First-principles data

PBE0-D3(BJ) predicts that the gas-phase reaction Ir(iPr-amd)(chd) → Ir(chd) + iPr-amd (chd: 1,3-cyclohexadiene, iPr-amd: N,N'-diisopropylacetamidinato) has a shortest Ir-N bond length to the leaving ligand in the reactant of 2.070 angstrom, a longest Ir-N(leaving ligand) distance in the reactant geometry of 2.079 angstrom, a total Wiberg-Mayer bond order to the leaving ligand of 0.89, a total Bader charge of the departing ligand in the reactant complex of -0.43 e and an electronic dissociation energy with fragments kept at their geometries in the reactant of 560 kJ mol⁻¹.
PBE0-D3(BJ) predicts that the gas-phase reaction Ir(iPr-amd)3 → Ir(iPr-amd)2 + iPr-amd (iPr-amd: N,N'-diisopropylacetamidinato) has a shortest Ir-N bond length to the leaving ligand in the reactant of 2.080 angstrom, a longest Ir-N(leaving ligand) distance in the reactant geometry of 2.086 angstrom, a total Wiberg-Mayer bond order to the leaving ligand of 0.94, a total Bader charge of the departing ligand in the reactant complex of -0.42 e and an electronic dissociation energy with fragments kept at their geometries in the reactant of 530 kJ mol⁻¹.
PBE0-D3(BJ) gives the gas-phase reaction Ir(Me-amd)(C2H4)2 → Ir(C2H4)2 + Me-amd (Me-amd: N,N'-dimethylacetamidinato) a shortest Ir-N bond length to the leaving ligand in the reactant of 2.064 angstrom, a longest Ir-N(leaving ligand) distance in the reactant geometry of 2.071 angstrom, a total Wiberg-Mayer bond order to the leaving ligand of 0.88, a total Bader charge of the departing ligand in the reactant complex of -0.42 e and an electronic dissociation energy with fragments kept at their geometries in the reactant of 509 kJ mol⁻¹.